{"compound": "Mg at the symmetric [1-210] tilt grain boundary with (10-12) boundary plane in hcp Ru", "system": "substituting for Ru 3.4 Å from the boundary plane, one solute atom per 0.69 nm²", "method": "r2SCAN", "remark": "this method missed its lab check", "segregation energy from a substitutional site in bulk Ru (negative if bound) [eV]": -0.31}